First-principles data

| crystal | symmetry | system | functional | remark | result |
|---|---|---|---|---|---|
| Al2O3 (amorphous) on In2O3(001) (bixbyite) | - | O atom (bonded to 3 Al at 1.84 to 2.14 Å and 1 In at 2.32 Å; 1.1 Å into the amorphous Al2O3 from the interface) in a stack | HSE06 ΔSCF | atoms' shifts narrowly missed their lab check; one small model of the interface; includes this model's interface dipole | core-level O 1s binding-energy shift (relative to the mean line inside the bixbyite In2O3) 0.48 eV |
| rutile TiO2 supercell (12 formula units) containing 1 oxygen vacancy and 2 Lu substituting for Ti | - | lowest arrangement found, stress-free, space group Pm, the ideal rutile cell's axes a ≤ b, single domain at 0 K and fixed strain | GGA-PBEsol | the same calculation in r2SCAN+rVV10 missed its lab check; the rutile cell can't hold a distortion that may lower it; the cell is polar, so this may be a frozen ferroelectric's response; undoped rutile TiO2 comes out much too soft | smallest principal static dielectric constant ε_s,min 25.5; intermediate principal component of the diagonalized static dielectric tensor 55.0; largest principal component of the total (electronic + ionic) static dielectric tensor 63.0 |
| amorphous Ga-Zn-O with Ga:Zn = 5:1 | - | Ga atom (neighbours O at 1.80, 1.82, 1.84 and 1.88 Å; nearest metal Ga at 3.01 Å; 4.89 Å from the defect) at an O vacancy (charge +1; the missing O was bonded to 3 Ga; nearest metals Ga at 1.8 Å, Ga at 2.1 Å, Ga at 2.6 Å, Ga at 3.1 Å and Ga at 3.1 Å) | LAK on r²SCAN geometries | a learned potential made the glass; this form is never the stable one in HSE06 | s-orbital spin population in the atom's PAW sphere 0.001 electrons; p contribution to the atom's net spin in its projector augmented-wave (PAW) sphere 0.001 electrons; d-projected spin population within the atomic PAW sphere 0.001 electrons |
| non-crystalline Al2O3 with 7.2 surface OH groups per square nanometer | - | reaction O-H* + MoO2Cl2 → O-MoO2Cl* + HCl at a full inhibitor layer of butyl(dimethylamino)dimethylsilane (bound by SiMe2(nBu)(NMe2) + H* → SiC6H15* + C2H7N; 2.7 per nm²), 1.11 nm² surface unit cell, gas-phase pressure of 10 Pa | transition-state theory on r²SCAN+rVV10 | not checked against measurements; one patch of a glass that a learned potential made; the slab has a lower form; with estimated vibrations | Arrhenius activation energy of the reaction from the adsorbed state at 400 °C 1.50 eV; log10 of the pre-exponential factor for the reaction from the adsorbed state in s⁻¹ at 400 °C 11.4; log10 k_fwd (k_fwd in s⁻¹, adsorbed reactant) at 400 °C 0.2; log10 of the reverse rate constant in s⁻¹ at 400 °C 10.8; log10 of the reaction probability per surface collision at 400 °C -13.8 |
| zincblende Si0.5Ge0.5 | - | hydrogen–fluorine defect pair (H_i–F_i), chemically ordered alloy, defect charge 0, point group C_3v | PBEsol at r²SCAN's lattice | - | length of the H–Ge bond at the defect center in a supercell of 64 lattice sites with single-k-point sampling 1.589 angstrom; length of the F–Si bond at the defect center in a supercell of 64 lattice sites with single-k-point sampling 1.729 angstrom |
| polar orthorhombic HfO2 (space group Pca2_1) with 6.25% of the cations replaced by La and 6.25% by Ta | - | (001) film, 0% biaxial strain, one Hf28La2Ta2O64 SQS | r²SCAN+rVV10 | not checked against measurements | direction-averaged clamped-strain static permittivity 22.9; ε_⊥ (static, normal to the film plane, fixed strain) 23.3; tr(ε_∞)/3 4.79; static dielectric constant along the long a axis at fixed strain 20.2; static dielectric constant along b at fixed strain 25.1; static dielectric constant along the polar c axis at fixed strain 23.3 |
| BF3 adsorbed on single-layer MoS2 without a substrate | - | undissociated, 0.72 molecules/nm² | r²SCAN+rVV10 | - | slab deformation energy 0.00 eV; distortion energy of the adsorbate, E_dist,ads 0.01 eV; interaction energy of the deformed adsorbate and surface -0.27 eV; non-local van der Waals contribution to the adsorption energy -0.15 eV; zero-point energy change upon adsorption (ΔZPE) 0.01 eV; harmonic wavenumber of the highest-frequency adsorbate mode 1437 1/cm |
| thermal ALD cycle Ni(CO)4 → purge → SiH2Cl2 → purge for NiSi2 on the Si-terminated (111) surface of NiSi2 | - | doses: 10 Pa for 2 s then 100 Pa for 10 s, with 5 s purges | a mean-field microkinetic model on rev-vdW-DF2 (worse than guessing on published processes) | this model missed its lab check; growth from the precursor alone may be false; the model has no sink for the precursor's carbon, so any that stays limits growth; saturation is unsure, as dense layers rebuild the surface; unlimited, CVD-like growth from an endless supply of gas, off the film's composition; not yet steady | net Ni deposition per ALD cycle at 300 °C 0.69 atoms/nm²; net Si deposition per ALD cycle at 300 °C 0.00 atoms/nm² |
| monoclinic InGaZnO4 | P2/m | nitrogen dopant on an oxygen site, Ga and Zn ordered in rows, charge 0, spin 1/2, on the O site with 2 Ga and 2 Zn at a mean 2.03 Å, about Cs symmetry, nucleus: Ga with 4 O at 1.87 to 2.20 Å and 1 N at 1.92 Å, 1.92 Å from the atom with the most spin, mean of 2 alike | PBEsol on HSE06 geometries | - | atomic spin population (Voronoi partitioning) -0.005 electrons |
| surface reaction CH3NH_ads → CH2NH_ads + H_ads on single-crystal Ir(111) | - | - | optB88-vdW//rev-vdW-DF2 | not checked against measurements | Δ_rE for separately adsorbed species -0.24 eV |
| gas-phase ion-pair formation e⁻ + GaH3(PMe3) → GaH3⁻ + PMe3⁺ + e⁻ | - | - | ωB97M-V//ωB97X-D3(BJ) | not checked against measurements | 0 K thermochemical threshold energy 8.50 eV |
| tetragonal Pt8In2As | P4/mmm | after r2SCAN structural relaxation | PBEsol + Boltzmann transport with a constant mean free path | not checked against measurements | [ρ(B) − ρ(0)]/ρ(0) (orbital, B ⊥ J, mean of three axes, Bλ = 100 T nm) 3.0 %; [ρ(B) − ρ(0)]/ρ(0) (orbital, B ⊥ J, mean of three axes, Bλ = 1000 T nm) 63 %; orbital LMR at B × MFP = 100 T nm (mean of three axes) 1.3 %; orbital LMR at B × MFP = 1000 T nm (mean of three axes) 18 % |